Computed values

Task: estimate the r2SCAN meta-GGA result for the Ir3Pt/a-ZrO2 interface (remark: a learned potential made the glass).
Answer: work function Φ of the detached electrode 5.25 eV and work per unit area to separate the interface without relaxation 1.69 J m⁻²

Task: estimate the r2SCAN meta-GGA result for TlW on amorphous HfO2 (remark: a learned potential made the glass).
Answer: work function Φ of the detached electrode 3.78 eV and work per unit area to separate the interface without relaxation 0.649 J m⁻²

Q: What does r2SCAN meta-GGA give for the Ir3Ca/a-HfO2 interface (remark: a learned potential made the glass)?
A: The work function Φ of the detached electrode is 2.65 eV and the work per unit area to separate the interface without relaxation is 2.61 J m⁻².

Task: estimate the r2SCAN meta-GGA result for the Bi3Au/a-Al2O3 interface (remark: a learned potential made the glass).
Answer: work function Φ of the detached electrode 4.11 eV and work per unit area to separate the interface without relaxation 0.215 J m⁻²

Q: What does r2SCAN meta-GGA give for the Ba3Pt/a-HfO2 interface (remark: a learned potential made the glass)?
A: The work function Φ of the detached electrode is 2.27 eV.

Q: What does r2SCAN meta-GGA give for the Ti/a-Al2O3 interface (remark: a learned potential made the glass)?
A: The work function Φ of the detached electrode is 3.60 eV and the work per unit area to separate the interface without relaxation is 3.92 J m⁻².

Task: estimate the r2SCAN meta-GGA result for the CoCr/a-ZrO2 interface (remark: a learned potential made the glass).
Answer: work function Φ of the detached electrode 4.16 eV and work per unit area to separate the interface without relaxation 2.49 J m⁻²

Task: estimate the r2SCAN meta-GGA result for the CaTl/a-Al2O3 interface (remark: a learned potential made the glass).
Answer: work function Φ of the detached electrode 2.71 eV and work per unit area to separate the interface without relaxation 2.19 J m⁻²